r2SCAN+rVV10 run on bare GaN(101̄0) surface, surface Ga atom (bonded to 3 N, and to W of the adsorbate; level with the adsorbate-free surface's top heavy atom) beside intact adsorbed W(CO)6, adsorbed at an areal density of 1.01/nm² (remark: at best metastable, as a reacted form is lower) finished: minimum Ga–N bond length = 1.90 angstrom, longest Ga-N bond distance = 1.96 angstrom, substrate–adsorbate bond distance d(Ga–W) = 2.98 angstrom